DFT results

The complex formed by an Y-for-Hf substitution and a Sc-for-Hf substitution in baddeleyite-type hafnium oxide was studied in hybrid DFT (HSE06), where its pairing energy ((Sc$_{\mathrm{Hf}}$-Y$_{\mathrm{Hf}}$) (q = 0) formed from Sc$_{\mathrm{Hf}}$ (q = 0) + Y$_{\mathrm{Hf}}$ (q = 0), > 0 is attractive) equals 1.13 eV and its pairing energy ((Sc$_{\mathrm{Hf}}$-Y$_{\mathrm{Hf}}$) (q = -2) formed from Sc$_{\mathrm{Hf}}$ (q = -1) + Y$_{\mathrm{Hf}}$ (q = -1), > 0 is attractive) equals -0.17 eV.